Computed values

Formula, Space group, System, Functional, Ir quadrupole splitting [mm/s], Electric field gradient Vzz at Ir [×10²¹ V/m²], EFG asymmetry parameter η at the Ir site
tetragonal MgNiIr4Ga2, P4/mmm, 193Ir Mössbauer spectrum, DFT-r2SCAN, 0.15, 0.90, 0.82